At the PBEsol level, AgYSi in P6_3mc (constrained to the YAgGe lattice) (remark: doubtful) shows an electrical resistivity at 300 K of 38 micro-ohm cm.